{"compound": "calcium metavanadate (CaV2O6)", "space_group": "C2/m", "system": "vanadium on the calcium site", "method": "r²SCAN with HSE06 band edges", "emission width at 300 K (electron capture at charge +2) [eV]": 0.49}
{"compound": "CaIn2F8", "space_group": "C2/m", "system": "indium on the calcium site (In_{Ca})", "method": "r²SCAN with HSE06 band edges", "emission width at 300 K (hole capture at charge 0) [eV]": 0.69}
{"compound": "α-quartz germania", "system": "interstitial sodium (Na_{i}) diffusion, 1+ charge state", "method": "RPA+ on HSE06's orbitals", "remark": "1 of the search's elastic bands or relaxations gave no result, which could hide a lower path; this method missed its lab check", "migration barrier (along [0 0 1]) [eV]": 0.09}
{"compound": "hexagonal PtPb", "system": "(0001) surface, Pt termination above Pb", "method": "DFT-r2SCAN", "work function [eV]": 4.65}
{"compound": "β-cobalt tetraborate", "system": "(100) surface, O termination above B", "method": "r²SCAN+U", "computed gap at face [eV]": 3.17}
{"compound": "Y5Ni2Bi", "space_group": "I4/mcm", "system": "(001) surface, a half-occupied layer of Bi termination above 2 Y", "method": "DFT-r2SCAN", "surface energy [J/m2]": 0.80}
{"compound": "BaZnAl", "space_group": "Cmcm", "system": "(010) surface, Ba termination above Zn", "method": "r²SCAN+rVV10", "work function [eV]": 2.39}
{"compound": "bixbyite indium(III) oxide", "system": "carbon–carbon defect pair (C_{O}–C_{O})", "method": "DFT-HSE06", "remark": "a level of C_O–C_O may be missing", "transition level above valence band (+4/+2) [eV]": 1.54, "transition level below conduction band (+4/+2) [eV]": 1.06}
{"compound": "NiGeO3", "space_group": "R-3", "system": "(0001) surface, Ni termination above 3 O", "method": "r²SCAN+U", "outer atoms move out from slab middle (Ni) [Å]": -0.43}
{"compound": "Y2CS", "space_group": "R-3m", "system": "(10-11) surface, a half-occupied layer of S termination above Y, from the bulk band edges", "method": "DFT-HSE06", "electron affinity [eV]": 3.82}
{"compound": "barium aluminum niobate (Ba2AlNbO6)", "space_group": "Fm-3m", "system": "potassium on the barium site (K_{Ba})", "method": "r²SCAN with HSE06 band edges", "emission width at 300 K (electron capture at charge 0) [eV]": 0.60}
{"compound": "AgCuCdSnSe4", "space_group": "I-4", "system": "antimony on the tin site (Sb_{Sn})", "method": "r²SCAN+rVV10 with HSE06 band edges", "transition level above valence band (+1/0) [eV]": 0.45, "transition level below conduction band (+1/0) [eV]": 0.16}
{"compound": "Fe0.25Pb0.75Pt3", "space_group": "Pm-3m", "system": "random alloy", "method": "DFT-r2SCAN", "energy of formation [eV/atom]": -0.15}
{"compound": "Li4GeO4", "space_group": "Cmcm", "system": "(111) surface, ending in Li over O and 2 Li", "method": "DFT-r2SCAN", "surface energy [J/m2]": 0.90}
{"compound": "CaV4O10", "space_group": "Pmm2", "system": "(001) surface, 2 O termination above 2 V and, on the other side, 2 O termination above Ca", "method": "DFT-r2SCAN", "mean surface energy [J/m²]": 0.55, "mean tensile surface stress averaged over directions [N/m]": 0.8}
{"compound": "Ruddlesden–Popper bilayer strontium ruthenate", "space_group": "Ccce", "system": "(110) surface, O (out of SrO2) termination above SrO (out of SrO2) and O", "method": "DFT-r2SCAN", "surface energy [J/m2]": 1.36}
{"compound": "α-Co3Sn2", "system": "(001) surface, Sn termination above 3 Co", "method": "DFT-r2SCAN", "moment within spheres of topmost atoms (Co) [μB]": 1.79}
{"compound": "PbBiO(AsO4)", "space_group": "C2/m", "system": "(001) surface, O termination above As, from the bulk band edges", "method": "DFT-r2SCAN", "ionization energy [eV]": 8.03}
{"compound": "Ge0.867Hg0.133Te", "space_group": "R3m", "system": "substitutionally disordered alloy", "method": "r²SCAN+rVV10", "mixing energy [meV/atom]": 6.0, "interaction parameter [eV per shared site]": 0.104, "density [g/cm³]": 6.61, "volume above Vegard's law [%]": 0.3}
{"compound": "Y3Co", "space_group": "Pnma", "system": "(010) surface, Y termination above YCo", "method": "DFT-r2SCAN", "work function [eV]": 2.86}
{"compound": "WSb2O6", "space_group": "P-1", "system": "manganese on the tungsten site (Mn_{W}), 2i Wyckoff site with reduced coordinates (0.23, 0.27, 0.01)", "method": "r²SCAN with HSE06 band edges", "remark": "further charges may be stable", "transition level above valence band (-2/-3) [eV]": 1.38, "transition level below conduction band (-2/-3) [eV]": 1.06}
{"compound": "monoclinic hafnia", "space_group": "P21/c", "system": "tungsten–vacancy defect pair (W_{Hf}–v_{Hf})", "method": "DFT-r2SCAN", "remark": "W_Hf–v_Hf(+2) can rearrange into a lower defect; the host may rearrange around W_Hf–v_Hf(+2); a lower state of W_Hf–v_Hf(+2) may be missing; the host may rearrange around W_Hf–v_Hf(+1); W_Hf–v_Hf can rearrange into a lower defect", "transition level above valence band (+2/+1) [eV]": 0.17}
{"compound": "Al2MoO6", "space_group": "P42/mnm", "system": "hydrogen interstitial (H_{i})", "method": "r²SCAN with HSE06 band edges", "remark": "further charges may be stable", "emission width at 300 K (hole capture at charge 0) [eV]": 0.64}
{"compound": "Tl2SnIBrCl2", "space_group": "I4mm", "method": "r²SCAN+rVV10", "nearest neighbours (Sn–Cl) [Å]": 2.71, "nearest neighbours (Sn–Br) [Å]": 2.88, "nearest neighbours (Tl–Br) [Å]": 3.11, "nearest neighbours (Sn–I) [Å]": 3.17, "nearest neighbours (Tl–I) [Å]": 3.31}
{"compound": "Ruddlesden-Popper barium orthostannate", "system": "(100) surface, Ba2SnO4 termination above Ba2SnO4", "method": "DFT-r2SCAN", "filled surface states above valence top [eV]": 0.44, "empty surface states below conduction bottom [eV]": 0.52, "tensile surface stress averaged over directions [N/m]": 1.5}
{"compound": "NiAs-type PtSn", "space_group": "P63/mmc", "system": "neutral Pt vacancy, Pt-rich", "method": "DFT-r2SCAN", "unrelaxed formation energy [eV]": 1.67, "change of net moment [μB]": 0.0}
{"compound": "Ni3Sn-type Ni3In", "system": "(0001) surface, Ni3In termination above Ni3In", "method": "DFT-r2SCAN", "tensile surface stress averaged over directions [N/m]": 2.8}
{"compound": "spinel copper cobalt sulfide", "system": "(100) surface, a half-occupied layer of Cu termination above 2 S", "method": "DFT-r2SCAN", "tensile surface stress averaged over directions [N/m]": 0.0}
{"compound": "K2PdS8O26", "space_group": "P-1", "system": "(-111) surface, a half-occupied layer of O termination above O", "method": "DFT-r2SCAN", "surface energy [J/m2]": 0.09}
{"compound": "Hf2CuSb3", "space_group": "P-4m2", "system": "(001) surface, Sb termination above Hf", "method": "DFT-r2SCAN", "work function [eV]": 4.67}
{"compound": "ordered Mg0.2Cd0.8S", "space_group": "R3m", "system": "cadmium on the sulfur site (Cd_{S}), Wyckoff position 3a at (0, 0, 0.15), chemical potentials most favourable to the defect", "method": "r²SCAN+rVV10 with HSE06 band edges", "formation energy with Fermi level in mid gap [eV]": 1.63}
{"compound": "Ba5InGa2", "space_group": "I4/mcm", "system": "(101) surface, In termination above Ba", "method": "DFT-r2SCAN", "work function [eV]": 2.82}